Calculated properties

ordered Mo0.5W0.5SeTe [P3m1, #156], (2,2) superlattice by optB88-vdW (remark: doubtful: it includes the strain energy of another functional's geometry) → E_f -0.24 eV/atom
PdPtSi2 [P2_1/m, #11], (1,1) superlattice by GGA-PBEsol → calculated electronic band gap 0.00 eV
cobalt chloride (CoCl2), sheet, two monolayers in the same orientation, chlorine above cobalt by GGA-PBEsol → magnetization M 1.00 μB/atom
tungsten disulfide (WS2) [P6_3/mmc, #194] by GFN1-xTB (tight binding) → elastic constant C44 12.41 GPa, isotropic Poisson ratio (VRH) 0.256